Calculated properties

Formula; Space group; Functional; Longitudinal sound speed of a polycrystal [km/s]; Shear sound speed of a polycrystal [km/s]; Debye temperature from the elastic constants [K]
ScAsS3; Pnma; r2SCAN+rVV10, from the elastic constants; 3.90; 2.62; 292
BeB₂S₄; I4̄, #82; r2SCAN, from the elastic constants; 8.68; 5.40; 727
luzonite-type In₀.₂₅Ga₀.₇₅N; -; r2SCAN, from the elastic constants; 6.86; 3.80; 537
Ba₂Si₃O₁₂Te₂; P2₁3, #198; r2SCAN, from the elastic constants; 5.41; 3.11; 421